Computed values

With PBEsol ΔSCF on r2SCAN+rVV10 geometries, we obtain for a C atom (in C5H8O2; bonded to O and 3 C; C-O 1.40 Å, C-C 1.50 to 1.52 Å) of reacted acetylacetone (enol) (turned into C6H11O2 (with CH3 from the slab, on Si)) on amorphous SiO₂ with 4.1 Si-CH₃ groups/nm² (coverage 0.69 per nm²) (remark: its lab check passed, but had no case like this; one small patch, and a learned potential made the glass; other products may be lower) a C 1s core-level binding energy (CLBE, from the surface's pre-adsorption vacuum level, aligned to one measured peak) of 291.11 eV.